First-principles data

compound, system, theory, remark, change in the same atom's Si 2p binding energy on introducing the defect [eV], "initial-state part of the defect-induced Si 2p BE shift (same atom, with vs. without the defect) [eV]", final-state term of ΔEB(Si 2p) relative to the same atom in the defect-free model [eV]
SiO2 on Si(110), Si atom (bonded to 3 O at 1.62 to 1.64 Å and 1 Si at 2.41 Å; 1.2 Å from the defect's centre; 4.0 Å into the amorphous SiO2 from the interface) at an O vacancy (charge 0; 3.4 Å into the amorphous SiO2 from the interface) in a stack, PBEsol ΔSCF on HSE06 geometries, atoms' shifts narrowly missed their lab check; one small model of the interface; the frozen core made Si's shifts 12% too large in test molecules, -0.59, -0.11, -0.48